Computed values

With r2SCAN meta-GGA, we obtain for Pd2 Tl3 (#164) (-2.4% biaxial strain in the (10-10) plane) a calculated band gap of 0.00 eV.
Calculations on zirconium(IV) sulfide (ZrS2) (#61) with HISS yield a calculated band gap of 2.26 eV. In experiments on ZrS2 (phase not stated), the band gap is 1.68 eV (indirect).
Calculations on Cs2Pd2CoS4 (Fmmm) with r2SCAN0 yield a calculated band gap of 2.86 eV.
With HSE06+D3(BJ), we obtain for antimony(III) sulfide (Sb2S3) (#14) (+1.6% biaxial strain in the (010) plane, other dimensions held) a calculated band gap of 2.40 eV. Experimentally, unstrained Sb2S3 (Pnma) has a band gap of 1.7 eV (0 K).
With BEEF-vdW, we obtain for Ti2AgCu (P4mm) a calculated band gap of 0.00 eV.
Calculations on Co3 Cu1 Ti4 (#47) (+3% shear strain between [100] and [010]) with r2SCAN meta-GGA (remark: doubtful) yield a calculated band gap of 0.00 eV.
With DD-r2SCANH, we obtain for LaBiO4 (I41/a) a calculated band gap of 3.33 eV.
With HSE06 hybrid DFT, we obtain for Cu2In2SnSb (P-4m2) a calculated band gap of 0.00 eV.